Simulation summary

Q: What does r²SCAN give for Hf4Co2N in Fd-3m?
A: The V/N is 15 Å^3/atom.

Q: What does HSE give for Y$_2$O$_2$Te in I4/mmm, #139?
A: The V/N is 19 Å^3/atom.

Q: What does r²SCAN give for CsC$_7$Bi$_3$ in Pc, #7?
A: The V/N is 22 Å^3/atom.

Q: What does r²SCAN give for Mn$_8$Zn$_7$Mg$_{20}$O$_{35}$ in R-3, #148?
A: The V/N is 10 Å^3/atom.

Task: estimate the optB86b-vdW result for BaTl$_2$Te$_2$ in R-3m, #166.
Answer: V/N 38 Å^3/atom

Task: estimate the r²SCAN result for Tl2ThTe3 in C2/m.
Answer: V/N 38 Å^3/atom

Q: What does r²SCAN give for Nb$_2$Zr$_2$Si$_4$Sb$_2$SeS in P4mm, #99?
A: The V/N is 18 Å^3/atom.

Task: estimate the HSEsol result for Cd$_8$CuAg$_{15}$Ge$_8$Se$_{32}$ in P1, #1.
Answer: V/N 25 Å^3/atom

Task: estimate the r2SCAN+U+rVV10 result for MoTaHfO$_6$ in P-31c, #163.
Answer: V/N 12 Å^3/atom

Q: What does r²SCAN give for Zn$_3$Tc$_{11}$W$_9$Si$_{37}$ in P4mm, #99?
A: The V/N is 13 Å^3/atom.

Task: estimate the r²SCAN result for TiCs$_4$O$_4$ in P2$_1$/c, #14.
Answer: V/N 25 Å^3/atom

Task: estimate the r²SCAN result for Au$_2$Cu$_9$Ge in P4/mmm, #123.
Answer: V/N 13 Å^3/atom